Within r2SCAN+U, NiHfF6 (space group R-3) is found to have an energy separation to the next valence band of the same spin of 0.00 eV.
Sr2CuF6 (space group Cmce) was studied in DFT-r2SCAN, where its energy separation to the next valence band of the same spin equals 0.00 eV and its separation of the valence-band edges of the two spin channels equals 0.02 eV.
Within r2SCAN+U, CoAlPaO6 (space group P312) is found to have an energy separation to the next valence band of the same spin of 0.04 eV.
C13H13ClCuN2O2 (space group P-1) was studied in r2SCAN+rVV10, where its energy separation to the next valence band of the same spin equals 0.14 eV.
Rb2NbPdS4 (space group Fddd) was studied in r2SCAN+rVV10, where its energy separation to the next valence band of the same spin equals 0.00 eV.
Within r2SCAN+rVV10, CuSbF5 (space group C2/c) is found to have an energy separation to the next valence band of the same spin of 0.31 eV.
Within DFT-r2SCAN, K2OsO4 (space group C2/m) is found to have an energy separation to the next valence band of the same spin of 0.00 eV.
Within r2SCAN+rVV10, Tl3Ce2NpSe6 (space group C2/m) is found to have an energy separation to the next valence band of the same spin of 0.00 eV and a separation of the valence-band edges of the two spin channels of 0.74 eV.
K2Gd4Cu4S9 (space group C2/m) was studied in DFT-r2SCAN, where its energy separation to the next valence band of the same spin equals 0.00 eV.
Sr2CuWO6 (space group I4/m) was studied in DFT-r2SCAN, where its energy separation to the next valence band of the same spin equals 0.32 eV.
huntite-type CeSc3(BO3)4 was studied in r2SCAN+U, where its energy separation to the next valence band of the same spin equals 1.84 eV and its separation of the valence-band edges of the two spin channels equals 1.84 eV.
CuNiP2O7 (space group P-1) was studied in r2SCAN+U, where its energy separation to the next valence band of the same spin equals 0.00 eV.